PET-OMat-S (machine-learned potential) gives Ca2MgNBi (P4/mmm, tetragonal) a c44 of 56.52 GPa, an isotropic Poisson ratio (VRH) of 0.200, a speed of sound (longitudinal, polycrystalline) of 4.813 km s⁻¹, an aggregate shear-wave velocity VS of 2.948 km s⁻¹ and an elastic-constant Debye temperature TD of 347.4 K. PET-OMat-S (machine-learned potential) gives InGa3VSb5 (R3m, rhombohedral) a min. optical phonon freq. at Γ (imag. as negative) of 23.63 cm^-1. LAK predicts that SrAgLaIn (P4mm, tetragonal) has an atomic volume of 32.5 Å^3/atom. PBEsol predicts that potassium metatantalate (Pm-3m, cubic) (initial structure: P4mm) (remark: without LO-TO splitting) has a top zone-centre optical mode of 528 cm^-1. In experiments on KTaO3 (Pm-3m), the highest zone-centre phonon is 838 cm⁻¹ (cubic perovskite, 232 K, infrared reflectance). BEEF-vdW predicts that orthorhombic GeS (Pnma) (remark: without LO-TO splitting) has a top zone-centre optical mode of 326 cm^-1. PBEsol predicts that Mg6GeO8 (Fm-3m, cubic) ((001) plane strained biaxially by -4.5%) has a min. optical phonon freq. at Γ (imag. as negative) of 194.2 cm^-1, an average lattice thermal conductivity at 300 K of 16.79 W/(m K), a lattice thermal conductivity perpendicular to the c axis at 300 K of 18.99 W/(m K), a κph ∥ c at 300 K of 12.40 W/(m K) and an orientation-averaged phonon thermal conductivity at 300 K for isotopically pure material of 17.31 W/(m K). r²SCAN predicts that CsSbO2 (C2/c, monoclinic) has a min. optical phonon freq. at Γ (imag. as negative) of 48.69 cm^-1, an average lattice thermal conductivity at 300 K of 1.430 W/(m K) and an orientation-averaged phonon thermal conductivity at 300 K for isotopically pure material of 1.431 W/(m K). DD-RSH-CAM predicts that Pb2CdO2Cl2 (C2/m, monoclinic) has a theoretical Eg of 4.15 eV. LDA gives Ba4Au2CuAgAs4 (Imm2, orthorhombic) an atomic volume of 25.3 Å^3/atom. GAM predicts that CdB2PbO6 (R-3) has a me* of 0.51 m_e. LDA gives ZrTi2SnS8 (P2/m) (+1.5% biaxial strain in the (001) plane, other dimensions held) a DOS near EF (about ±0.4 eV) of 0.188 states/eV per atom. PET-OMat-S (machine-learned potential) gives YAuSe2 (R-3m, rhombohedral) a min. optical phonon freq. at Γ (imag. as negative) of 52.60 cm^-1. vdW-DF-cx gives H2Mg2O3 (P-3m1, trigonal) (remark: without LO-TO splitting) a top zone-centre optical mode of 3655 cm^-1. HSE06 predicts that Cr2O (P-3m1, trigonal) (constrained to the V2O lattice) has a DOS near EF (about ±0.2 eV) of 0.341 states/eV per atom, a spin polarization around the Fermi energy of 48.97 % and a largest local magnetic moment (spin contribution) of 2.010 Bohr magnetons. r²SCAN gives LaNiZn4 (P-6m2, hexagonal) an ab-plane electron-phonon resistivity at 300 K of 40.38 μΩ cm, a phonon-limited electrical resistivity ρc at 300 K of 27.54 μΩ cm, a dimensionless electron–phonon coupling λel-ph of 0.649 and an electronic MFP λe (T = 300 K) of 4.030 nm. r²SCAN predicts that Ta3NbMo2 (P4/mmm, tetragonal) has a c-axis resistivity scaling figure of merit (ρ0λ) of 10.70 10⁻¹⁶ Ω m². PET-MAD-S 1.6 (machine-learned potential) gives Ga3AlAsP3 (Pmm2, orthorhombic) a highest Γ-point phonon frequency of the simulation cell of 417.5 cm^-1. HSE06 gives CsBiSTe (R3m, rhombohedral) (remark: doubtful) a reciprocal of the direction-averaged inverse hole effective mass of 0.658 m_e. SCAN predicts that MgZn3Te4 (P-43m, cubic) (remark: doubtful: it includes the strain energy of another functional's geometry) has a ΔH_mix relative to ZnTe (F-43m) and MgTe (F-43m) of 17.75 meV/atom. PET-OMat-S (machine-learned potential) predicts that Zr4Si2CN (P-3m1, trigonal) (remark: without LO-TO splitting) has a top zone-centre optical mode of 568 cm^-1. r²SCAN gives AlGa4N5 (I4/m, tetragonal) a theoretical Eg of 1.72 eV. When Al0.2Ga0.8N (alloy, P63mc) is measured, the optical gap is 3.88 eV (film, 298 K, n-type, on sapphire, transmission cut-off near 320 nm, optical transmission). PET-OMat-S (machine-learned potential) predicts that Mn2CoPt9 (P-3m1, trigonal) (remark: not the ground state) has an atomic volume of 15.0 Å^3/atom. HSE06 gives Li2KInCl6 (R-3) a theoretical Eg of 5.38 eV. rev-vdW-DF2 gives sodium lutetium sulfide (R-3m, rhombohedral) (+3% biaxial strain parallel to (0001), zero out-of-plane strain) a theoretical Eg of 2.51 eV. PET-MAD-S 1.6 (machine-learned potential) predicts that Li2NaInI4 (P2/m, monoclinic) has a min. optical phonon freq. at Γ (imag. as negative) of 37.58 cm^-1. PBEsol predicts that Ba2TlTaO6 (Fm-3m, cubic) has a heat of formation of -2.50 eV per atom. r²SCAN predicts that K3RbGe2As4 (Cm, monoclinic) (uniaxial strain ∥ [100]: +2%) (remark: without LO-TO splitting) has a top zone-centre optical mode of 270 cm^-1. HISS+SOC gives RbHgAlF6 (P312, trigonal) (constrained to the RbHgGaF6 lattice) a min. optical phonon freq. at Γ (imag. as negative) of 62.01 cm^-1. PBEsol predicts that NbMoPtAl5 (Pmm2, orthorhombic) has an atomic volume of 15.2 Å^3/atom. MS0 predicts that Zn3Al (Pm-3m, cubic) has an atomic volume of 14.6 Å^3/atom. PBEsol gives cobalt distannide (I4/mcm, tetragonal) a DOS near EF (about ±0.2 eV) of 0.491 states/eV per atom, an unscreened plasma energy averaged over polarisation directions of 4.532 eV, an unscreened plasma energy in the basal plane of 4.892 eV, a c-axis unscreened plasma energy of 3.709 eV, an orientationally averaged ρλ figure of merit of 13.87 10⁻¹⁶ Ω m² and a basal-plane resistivity scaling figure of merit (ρ0λ) of 12.08 10⁻¹⁶ Ω m². PBEsol gives HfCo2Cu (P4/mmm, tetragonal) an atomic volume of 12.6 Å^3/atom.